SevenNet-0 (machine-learned potential) predicts that Nb2ScYSi2 (space group Ima2, orthorhombic) has a lowest zone-center optical phonon frequency (negative if imaginary) of 63.90 1/cm.

HSE06 gives CuNaBrI (space group P3m1, trigonal) an electron effective mass of 0.26 m0.

LDA gives PbGe3 (space group P3m1, trigonal) a density of electronic states g(E) within roughly 0.2 eV on either side of the Fermi level of 0.336 states/eV per atom.

r²SCAN+D3(BJ) predicts that Mo13Nb3 (space group Amm2, orthorhombic) ((001) in-plane biaxial strain of -2.4%) has a density of electronic states g(E) within roughly 0.4 eV on either side of the Fermi level of 0.512 states/eV per atom, a ΔE vs. the undeformed cell of 24.86 meV per atom and an average in-plane normal stress (+ tensile, − compressive) of -11.25 GPa.

r²SCAN+rVV10 predicts that ReTi2S3Se3 (space group Cm, monoclinic) has a density of electronic states g(E) within roughly 0.2 eV on either side of the Fermi level of 0.217 states/eV per atom.

HSE06 predicts that Tl2TeCl4I2 (space group I4/m) has a volume of 35.3 A^3/atom.

HSE06 predicts that InNbTaC (space group P-3m1, trigonal) has a density of electronic states g(E) within roughly 0.2 eV on either side of the Fermi level of 0.336 states/eV per atom, a GH of 116.0 GPa, an isotropic Young's modulus in the Voigt–Reuss–Hill (VRH) scheme of 287.6 GPa, an elastic tensor component C11 of 333.1 GPa, an elastic tensor component C12 of 84.62 GPa and an elastic tensor component C13 of 128.8 GPa.

r²SCAN predicts that MnCu2AgSe4 (space group Fmm2, orthorhombic) has a net magnetic moment μ of 0.26 Bohr magnetons per atom.

PET-MAD-S 1.6 (machine-learned potential) gives Pd4Pt2La2B (space group I4/mmm, tetragonal) ((001) in-plane biaxial strain of -2%) a ΔE vs. the undeformed cell of 8.118 meV per atom and an average in-plane normal stress (+ tensile, − compressive) of -3.825 GPa.

LDA predicts that C6H4N2Se (space group P21/c, monoclinic) (pressure: 6 GPa) (remark: doubtful: the result may have an error that comes from the set-up or the analysis) has an electron effective mass of 2.83 m0.

SevenNet-0 (machine-learned potential) predicts that Hf2Ba3S7 (space group I4/mmm, tetragonal) (strained +2.4% in shear between [110] and [001]) has a ΔE vs. the undeformed cell of 0.924 meV per atom and a shearing stress of 0.457 GPa.

PET-MAD-S 1.6 (machine-learned potential) predicts that In2AlAs3 (space group I4/mmm) (remark: without LO-TO splitting) has a highest Γ-point phonon frequency of 238 1/cm.

HSE06 gives SnZnAg2Se3Te (space group Cm, monoclinic) a calculated minimum direct energy gap of 0.588 eV and a directionally averaged hole effective mass (harmonic mean) of 0.215 m0.

LDA predicts that Ta2MoSe2Te4 (space group P3m1) has a density of electronic states g(E) within roughly 0.2 eV on either side of the Fermi level of 0.747 states/eV per atom.

r²SCAN predicts that AlIn3P2As2 (space group P3m1, trigonal) has a volume of 25.7 A^3/atom.

HSE06 gives Ta3NbO10 (space group P1) (-1.5% uniaxial strain along [100]) a calculated minimum direct energy gap of 4.615 eV.